Simulation summary

Q: What does DFT (r2SCAN) give for a Zn atom (bonded to 4 O; 3.77 Å from the defect) at an O vacancy holding one H (charge +1; as H on metal; the missing O was bonded to 1 Ga and 3 Zn; nearest metals Zn at 1.7 Å, Zn at 2.1 Å, Ga at 2.7 Å, Zn at 2.7 Å and Ga at 3.5 Å) in amorphous In-Ga-Zn oxide (In:Ga:Zn = 1:3:6) (remark: not checked against measurements; a learned potential made the glass; without the cell's charged background, about 0.2 eV higher per unit of positive charge; with the core hole its sign may differ)?
A: The initial-state Zn 1s binding-energy shift (relative to its element's mean in the defect-free film) is 0.13 eV and the initial-state Zn 1s binding-energy shift (relative to the same atom without the defect) is 0.20 eV.

Task: estimate the DFT (r2SCAN) result for a Zn atom (bonded to 4 O; 1.77 Å from the defect) at an O vacancy (charge +2; the missing O was bonded to 3 Zn; nearest metals Zn at 1.8 Å, Zn at 1.9 Å, Ga at 3.0 Å, Ga at 3.1 Å and Ga at 3.2 Å) in gallium zinc oxide (amorphous, 1 Ga per 2 Zn) (remark: not checked against measurements; a learned potential made the glass; includes a lasting rearrangement of the glass; without the cell's charged background, about 0.2 eV higher per unit of positive charge; with the core hole its sign may differ).
Answer: initial-state Zn 1s binding-energy shift (relative to its element's mean in the defect-free film) 0.87 eV and initial-state Zn 1s binding-energy shift (relative to the same atom without the defect) 0.96 eV

Task: estimate the DFT (r2SCAN) result for a Zn atom (with a share of the trapped electrons; neighbours O at 1.91 and 1.96 Å; nearest metal Ga at 2.32 Å; 1.83 Å from the defect) at an O vacancy holding one H (charge -1; as H on metal; the missing O was bonded to 2 Ga and 1 Zn; nearest metals Ga at 1.4 Å, Zn at 1.8 Å, Ga at 2.2 Å, Ga at 3.1 Å and Ga at 3.2 Å) in amorphous Ga-Zn oxide (Ga:Zn = 2:1) (remark: not checked against measurements; a learned potential made the glass; metals trap two of the electrons; without the cell's charged background, about 0.2 eV higher per unit of positive charge; with the core hole its sign may differ).
Answer: initial-state Zn 1s binding-energy shift (relative to its element's mean in the defect-free film) 1.00 eV and initial-state Zn 1s binding-energy shift (relative to the same atom without the defect) 0.70 eV

Q: What does DFT (r2SCAN) give for a Zn atom (bonded to 4 O; to 3 O without the defect; 3.96 Å from the defect) at an O vacancy holding two H (charge +2; as one H on metal and a hydroxyl; the missing O was bonded to 2 Ga and 1 Zn; nearest metals Zn at 1.7 Å, Ga at 1.8 Å, Ga at 3.0 Å, Ga at 3.1 Å and Ga at 3.6 Å) in gallium zinc oxide (amorphous, 1 Ga per 1 Zn) (remark: not checked against measurements; a learned potential made the glass; includes a lasting rearrangement of the glass; without the cell's charged background, about 0.2 eV higher per unit of positive charge; with the core hole its sign may differ)?
A: The initial-state Zn 1s binding-energy shift (relative to its element's mean in the defect-free film) is 0.31 eV and the initial-state Zn 1s binding-energy shift (relative to the same atom without the defect) is -0.39 eV.

Q: What does DFT (r2SCAN) give for a Zn atom (bonded to 4 O; 2.35 Å from the defect) at an O vacancy holding one H (charge -1; as H on metal; the missing O was bonded to 2 In, 1 Ga and 1 Zn; nearest metals Ga at 2.1 Å, In at 2.1 Å, Zn at 2.5 Å, In at 2.5 Å and In at 3.6 Å) in amorphous In-Ga-Zn-O (In:Ga:Zn = 3:2:1) (remark: not checked against measurements; a learned potential made the glass; metals trap two of the electrons, and in HSE06 such forms are almost never as stable as charge +1; includes a lasting rearrangement of the glass; without the cell's charged background, about 0.2 eV higher per unit of positive charge; with the core hole its sign may differ)?
A: The initial-state Zn 1s binding-energy shift (relative to its element's mean in the defect-free film) is 0.39 eV and the initial-state Zn 1s binding-energy shift (relative to the same atom without the defect) is 0.14 eV.

Task: estimate the DFT (r2SCAN) result for a Zn atom (bonded to 6 O; 2.87 Å from the defect) at interstitial H (charge +1; as a hydroxyl; nearest metals Ga at 2.5 Å, In at 2.5 Å, Ga at 2.8 Å, Zn at 2.9 Å and In at 2.9 Å) in amorphous In-Ga-Zn-O (In:Ga:Zn = 2:1:3) (remark: not checked against measurements; a learned potential made the glass; without the cell's charged background, about 0.2 eV higher per unit of positive charge; with the core hole its sign may differ).
Answer: initial-state Zn 1s binding-energy shift (relative to its element's mean in the defect-free film) -0.67 eV and initial-state Zn 1s binding-energy shift (relative to the same atom without the defect) 0.22 eV

Task: estimate the DFT (r2SCAN) result for a Zn atom (bonded to 4 O; 2.83 Å from the defect) at an O vacancy holding two H (charge +2; as one H on metal and a hydroxyl; the missing O was bonded to 1 In and 3 Zn; nearest metals Zn at 1.9 Å, Zn at 2.0 Å, In at 2.2 Å, Zn at 2.2 Å and Zn at 2.8 Å) in amorphous In-Zn oxide (In:Zn = 1:2) (remark: not checked against measurements; a learned potential made the glass; without the cell's charged background, about 0.2 eV higher per unit of positive charge; with the core hole its sign may differ).
Answer: initial-state Zn 1s binding-energy shift (relative to its element's mean in the defect-free film) 0.21 eV and initial-state Zn 1s binding-energy shift (relative to the same atom without the defect) -0.17 eV

Q: What does DFT (r2SCAN) give for a Zn atom (bonded to 4 O; 3.33 Å from the defect) at interstitial H (charge +1; as a hydroxyl; nearest metals Ga at 2.4 Å, Zn at 2.6 Å, In at 2.7 Å, Ga at 3.2 Å and Zn at 3.3 Å) in low-density a-InGaZnO4 (ρ = 4.75 g/cm³) (remark: not checked against measurements; a learned potential made the glass; includes a lasting rearrangement of the glass; without the cell's charged background, about 0.2 eV higher per unit of positive charge; with the core hole its sign may differ)?
A: The initial-state Zn 1s binding-energy shift (relative to its element's mean in the defect-free film) is -0.24 eV and the initial-state Zn 1s binding-energy shift (relative to the same atom without the defect) is -0.08 eV.